First-principles data

Within PBE0-D3(BJ)//ωB97X-D3(BJ), the reactant complex of the gas-phase abstraction Cu(hfac)(vtms) + OH → Cu(Si(CH2)(CH3)2(CHCH2))(hfac) + H2O (doublet; hfac: hexafluoroacetylacetonate, vtms: vinyltrimethylsilane, SiC5H12) (remark: not checked against measurements) is found to have an enthalpy relative to the separated reactants at 298 K of -136.0 kJ/mol.
Within PW6B95-D3(BJ)//ωB97X-D3(BJ), the reactant complex of the gas-phase oxidative addition Rh(CH2CHCH2)(CO) + H2S → RhH(CH2CHCH2)(SH)(CO) (singlet) (remark: not checked against measurements) is found to have an enthalpy relative to the separated reactants at 298 K of -104.4 kJ/mol.
Within PBE0-D3(BJ)//ωB97X-D3(BJ), the reactant complex of the gas-phase oxidative addition Ru(tmm)(CO)2 + SiHCl3 → RuH(SiCl3)(tmm)(CO)2 (singlet; tmm: trimethylenemethane) (remark: not checked against measurements) is found to have an enthalpy relative to the separated reactants at 298 K of -59.2 kJ/mol.
Within ωB97M-V//ωB97X-D3(BJ), the reactant complex of the gas-phase protolysis SiCl(CH3)2(N(CH3)2) + HCl → SiCl2(CH3)(N(CH3)2) + CH4 (singlet) (remark: not checked against measurements) is found to have an enthalpy relative to the separated reactants at 298 K of -35.0 kJ/mol.
the reactant complex of the gas-phase ligand exchange Hf(CH3)3I + Al(CH3)3 → Hf(CH3)4 + Al(CH3)2I (singlet) was studied in ωB97M-V//ωB97X-D3(BJ) (remark: not checked against measurements), where its enthalpy relative to the separated reactants at 298 K equals -71.2 kJ/mol.
the product complex for the gas-phase abstraction reaction RuH2(PF3)4 + NH2 → RuH(PF3)4 + NH3 (doublet) was studied in PW6B95-D3(BJ)//ωB97X-D3(BJ) (remark: not checked against measurements), where its enthalpy relative to the separated reactants at 298 K equals -159.8 kJ/mol.
the reactant complex of the gas-phase oxidative addition Ru(cymene) + Si2H6 → Ru(cymene)(SiH3)2 (triplet; cymene: p-cymene) was studied in PW6B95-D3(BJ)//ωB97X-D3(BJ) (ωB97X-V for some structures) (remark: not checked against measurements), where its enthalpy relative to the separated reactants at 298 K equals -18.2 kJ/mol.
Within ωB97M-V//ωB97X-D3(BJ), the product complex of the gas-phase ligand exchange SiHI2CH3 + Al(CH3)3 → SiI2(CH3)2 + AlH(CH3)2 (singlet) (remark: not checked against measurements) is found to have an enthalpy relative to the separated reactants at 298 K of -49.8 kJ/mol.
the pre-reaction complex of the gas-phase protolysis Ir(CH3O)F5 + CH3OH → Ir(CH3O)2F4 + HF (quartet) was studied in PW6B95-D3(BJ)//ωB97X-D3(BJ) (remark: not checked against measurements; strong spin-orbit coupling is left out), where its enthalpy relative to the separated reactants at 298 K equals -17.4 kJ/mol.
the reactant complex for gas-phase oxidative addition of HF to PtCl2(CO)2 to give PtHCl2F(CO)2 (singlet) was studied in PW6B95-D3(BJ)//ωB97X-D3(BJ) (remark: not checked against measurements), where its enthalpy relative to the separated reactants at 298 K equals -24.0 kJ/mol.
Within r²SCAN-D4//ωB97X-D3(BJ), the exit-channel complex of the protolysis IrF6(g) + CH3SH(g) → Ir(CH3S)F5(g) + HF(g) (quartet) (remark: not checked against measurements; strong spin-orbit coupling is left out) is found to have an enthalpy relative to the separated reactants at 298 K of -127.6 kJ/mol.
Within PW6B95-D3(BJ)//ωB97X-D3(BJ), the post-reaction complex of the ligand exchange In(CH3)3 + BBr3 → In(CH3)2Br + BBr2CH3 in the gas phase (singlet) (remark: not checked against measurements) is found to have an enthalpy relative to the separated reactants at 298 K of -176.8 kJ/mol.
the post-reaction complex of the ligand exchange TaH2I3 + AlH3 → TaH3I2 + AlH2I in the gas phase (singlet) was studied in ωB97M-V//ωB97X-D3(BJ) (remark: not checked against measurements), where its enthalpy relative to the separated reactants at 298 K equals -169.6 kJ/mol.
Within PBE0-D3(BJ)//ωB97X-D3(BJ), the reactant complex of the gas-phase protolysis Rh(C2H4)2(acac) + PH3 → Rh(C2H4)2(PH2) + Hacac (singlet; Hacac: acetylacetone (enol), acac: acetylacetonate) (remark: not checked against measurements) is found to have an enthalpy relative to the separated reactants at 298 K of -49.9 kJ/mol.
Within r²SCAN-D4//ωB97X-D3(BJ), the reactant complex of the gas-phase protolysis WO2Cl2 + HN(CH3)2 → WO2(N(CH3)2)Cl + HCl (singlet) (remark: not checked against measurements) is found to have an enthalpy relative to the separated reactants at 298 K of -102.5 kJ/mol.
the reactant complex of the gas-phase silylation Ru(Me-amd)2(CO)2 + SiH2Cl2 → Ru(Me-amd)(SiHCl2)(CO)2 + HMe-amd (singlet; HMe-amd: N,N'-dimethylacetamidine, Me-amd: N,N'-dimethylacetamidinate) was studied in PBE0-D3(BJ)//ωB97X-D3(BJ) (remark: not checked against measurements), where its enthalpy relative to the separated reactants at 298 K equals -17.8 kJ/mol.
the intermediate complex on the reactant side of the transition state for the gas-phase insertion ReCl5 + SiF2 → Re(SiClF2)Cl4 (triplet) was studied in r²SCAN-D4//ωB97X-D3(BJ) (remark: not checked against measurements; strong spin-orbit coupling is left out), where its enthalpy relative to the separated reactants at 298 K equals -23.6 kJ/mol.
Within r²SCAN-D4//ωB97X-D3(BJ), the product complex of the gas-phase ligand exchange Ta((CH3)3CN)(N(CH3)2)3 + Al(CH3)3 → Ta((CH3)3CN)(N(CH3)2)2(CH3) + Al(N(CH3)2)(CH3)2 (singlet) (remark: not checked against measurements) is found to have an enthalpy relative to the separated reactants at 298 K of -163.6 kJ/mol.
an intermediate of the gas-phase silylation ZrF4 + SiHCl3 → Zr(SiCl3)F3 + HF (singlet, whose only reacting bonds are the old Zr-F and the new H-F) was studied in ωB97M-V//ωB97X-D3(BJ) (remark: not checked against measurements), where its enthalpy relative to the separated reactants at 298 K equals 163.3 kJ/mol.
the intermediate complex on the reactant side of the transition state for the gas-phase insertion RuF5 + SiF2 → Ru(SiF3)F4 (quartet) was studied in ωB97M-V//ωB97X-D3(BJ) (remark: not checked against measurements), where its enthalpy relative to the separated reactants at 298 K equals -180.1 kJ/mol.
Within PW6B95-D3(BJ)//ωB97X-D3(BJ), the reactant complex of the gas-phase protolysis Ti(CH3)Cl3 + N2H4 → Ti(NH2NH)Cl3 + CH4 (singlet) (remark: not checked against measurements) is found to have an enthalpy relative to the separated reactants at 298 K of -70.5 kJ/mol.
an intermediate of the gas-phase ligand exchange Nb(N(CH3)2)5 + Al(CH3)3 → Nb(N(CH3)2)4(CH3) + Al(N(CH3)2)(CH3)2 (singlet, with both the old and the new bonds, off the path) was studied in ωB97M-V//ωB97X-D3(BJ) (remark: not checked against measurements), where its enthalpy relative to the separated reactants at 298 K equals -80.6 kJ/mol.
the association complex formed by CuI and BCl3 in the gas phase before they exchange ligands to yield CuCl and BCl2I (singlet) was studied in r²SCAN-D4//ωB97X-D3(BJ) (remark: not checked against measurements), where its enthalpy relative to the separated reactants at 298 K equals -83.7 kJ/mol.
Within r²SCAN-D4//ωB97X-D3(BJ), the pre-reaction complex of the gas-phase protolysis AlH(CH3)(OH) + H2O → AlH(OH)2 + CH4 (singlet) (remark: not checked against measurements) is found to have an enthalpy relative to the separated reactants at 298 K of -78.4 kJ/mol.
the reactant-side complex in the gas-phase protolytic ligand exchange PtF6 + (CH3)3CNH2 → Pt((CH3)3CNH)F5 + HF (triplet) was studied in ωB97M-V//ωB97X-D3(BJ) (remark: not checked against measurements; strong spin-orbit coupling is left out), where its enthalpy relative to the separated reactants at 298 K equals -254.8 kJ/mol.
Within ωB97M-V//ωB97X-D3(BJ), the reactant-side complex in the gas-phase protolytic ligand exchange GaF3 + HN(CH3)2 → Ga(N(CH3)2)F2 + HF (singlet) (remark: not checked against measurements) is found to have an enthalpy relative to the separated reactants at 298 K of -180.0 kJ/mol.
Within PW6B95-D3(BJ)//ωB97X-D3(BJ), an intermediate of the gas-phase reaction Ru(C2H5)Cp(CO)2 + Si(OH)(OSiH3)3 → Ru(C2H5)(OH)(CO)2 + Si(OSiH3)3(cyclo[CHCHCHCHCH]) (singlet, with both the old and the new bonds; second reactant: a molecular model of a lone silanol; surface modeled: silica) (remark: not checked against measurements) is found to have an enthalpy relative to the separated reactants at 298 K of 122.7 kJ/mol.
Within ωB97M-V//ωB97X-D3(BJ), an intermediate of the gas-phase ligand exchange Sc(acac)3 + AlH3 → ScH(acac)2 + AlH2(acac) (singlet, with both the old and the new bonds, off the path; acac: acetylacetonate) (remark: not checked against measurements) is found to have an enthalpy relative to the separated reactants at 298 K of -112.1 kJ/mol.
Within r²SCAN-D4//ωB97X-D3(BJ), the reactant complex of the gas-phase oxidative addition Rh(acac) + Cl2 → Rh(acac)Cl2 (triplet; acac: acetylacetonate) (remark: not checked against measurements; a ground state's spin is unsure) is found to have an enthalpy relative to the separated reactants at 298 K of -123.2 kJ/mol.
Within r²SCAN-D4//ωB97X-D3(BJ), the reactant complex of the gas-phase ligand exchange Sc(N(CH3)2)3 + Si2H6 → ScH(N(CH3)2)2 + CH3N(CH3)SiH2SiH3 (singlet) (remark: not checked against measurements) is found to have an enthalpy relative to the separated reactants at 298 K of -40.1 kJ/mol.
the pre-reactive complex of the abstraction AlF3 + GeH3 → AlF2 + GeH3F in the gas phase (doublet) was studied in PBE0-D3(BJ)//ωB97X-D3(BJ) (remark: not checked against measurements), where its enthalpy relative to the separated reactants at 298 K equals -41.9 kJ/mol.
Within PBE0-D3(BJ)//ωB97X-D3(BJ), the intermediate complex on the reactant side of the transition state for the gas-phase insertion WBr5 + GeH2 → W(GeH2Br)Br4 (doublet) (remark: not checked against measurements; strong spin-orbit coupling is left out) is found to have an enthalpy relative to the separated reactants at 298 K of -136.4 kJ/mol.